DFT results

Hf2CuGe2 (C2/m), (010) surface, 7.6 Å film by SG4 => WF 4.19 eV
intermetallic MoNi₅ (P6̄2m), (101̄0) surface, 11.3 Å film by DFT-HSE06 => density of states N(E) averaged over approximately EF ± 0.2 eV 0.593 states/eV per atom
tin germanide SnGe₅ (Cmc2₁), (110) surface, 12.3 Å film, hydrogen-capped by HISS => calculated minimum direct band gap 1.766 eV
At₂Br (C2), 2D sheet, 4 layers by r2SCAN+D3(BJ) => ionization potential (IP) 6.15 eV